Computed values

a layer of atomic F on the Ru/Si-terminated CsCl-type RuSi(110) surface (9.6 F atoms/nm²) was studied in BEEF-vdW on rescaled rev-vdW-DF2 geometries (remark: the same calculation in rev-vdW-DF2 missed its lab check on pure metals; metastable, as a structure with another adatom moved lies lower), where its mean adsorption energy per F atom (F taken from gaseous HF minus ½ H2, negative if exothermic) equals -0.62 eV.
a layer of F adatoms on Ru(10-10) (10.1 F atoms/nm²) was studied in r²SCAN+rVV10 on rescaled rev-vdW-DF2 geometries (remark: the same calculation in rev-vdW-DF2 missed its lab check on pure metals), where its mean adsorption energy per F atom (F taken from gaseous HF minus ½ H2, negative if exothermic) equals -0.58 eV.